* MgVH6 (R-3m): DFT-r2SCAN density of electronic states g(E) within roughly 0.2 eV on either side of the Fermi level 0.316 states/eV per atom, degree of spin polarisation around E_F 70.80 %, highest spin moment of any atom 1.335 μ_B
* Cu2Hf3Si4 (C2/m): OFR2 density of electronic states g(E) within roughly 0.2 eV on either side of the Fermi level 0.234 states/eV per atom
* NbIr2 (C2/m), on the lattice of CrIr2: DFT-r2SCAN density of electronic states g(E) within roughly 0.2 eV on either side of the Fermi level 0.783 states/eV per atom, Voigt–Reuss–Hill shear modulus 196.9 GPa, Young's modulus (Voigt–Reuss–Hill average) 527.2 GPa, ν (Hill average) 0.339, polycrystalline longitudinal sound velocity 6.368 km s⁻¹, speed of sound (shear waves, polycrystal) 3.145 km s⁻¹
* Hf2CoNi3Si4 (Cm), shear strain of +0.75% between the [001] and [010] directions: DFT-PBEsol density of electronic states g(E) within roughly 0.2 eV on either side of the Fermi level 0.681 states/eV per atom, strain energy per atom 0.191 meV per atom, stress in shear 0.620 GPa
* Y5NiSe4 (I4/m), +2.4% biaxial strain in the (001) plane: DFT-PBEsol density of electronic states g(E) within roughly 0.2 eV on either side of the Fermi level 0.707 states/eV per atom, strain energy per atom 14.51 meV per atom, average in-plane stress (tensile positive) 3.932 GPa
* Hf5MoRu4 (P4/mmm): DFT-PBEsol density of electronic states g(E) within roughly 0.2 eV on either side of the Fermi level 0.461 states/eV per atom, Voigt–Reuss–Hill shear modulus 95.04 GPa, Young's modulus (Voigt–Reuss–Hill average) 246.8 GPa, elastic constant C11 360.8 GPa, elastic constant C12 141.5 GPa, elastic constant C13 117.3 GPa
* Si2C3 (Imm2): optB88-vdW density of electronic states g(E) within roughly 0.2 eV on either side of the Fermi level 0.132 states/eV per atom
* Nb2C (Pnnm): r2SCAN-L density of electronic states g(E) within roughly 0.2 eV on either side of the Fermi level 0.427 states/eV per atom
* MoCu3Co2 (P-6m2): DFT-r2SCAN density of electronic states g(E) within roughly 0.2 eV on either side of the Fermi level 0.596 states/eV per atom, degree of spin polarisation around E_F -33.41 %, highest spin moment of any atom 2.039 μ_B
* CoCuInSb (P2/m): DFT-PBEsol density of electronic states g(E) within roughly 0.2 eV on either side of the Fermi level 0.521 states/eV per atom
* YbHg2P2 (P-3m1): mBEEF (remark: doubtful) density of electronic states g(E) within roughly 0.2 eV on either side of the Fermi level 0.025 states/eV per atom
* Pd2AuAl (P4/mmm): SCAN density of electronic states g(E) within roughly 0.2 eV on either side of the Fermi level 0.309 states/eV per atom, mean Fermi velocity ⟨v_F⟩ 8.369 10⁵ m/s